When the gas-phase addition VOCl3 + BH3 → VH(BH2O)Cl3 is calculated with ωB97X-D3(BJ), the charge on the vanadium centre in the product by Hirshfeld partitioning is 0.41 e and the charge on the boron centre in the product by Hirshfeld partitioning is 0.25 e.